| formula | space group | functional | DD-r²SCANH direct–fundamental gap difference E_g,dir − E_g [eV] |
|---|---|---|---|
| sodium aluminate | Fd-3m | DD-r2SCANH | 0.00 |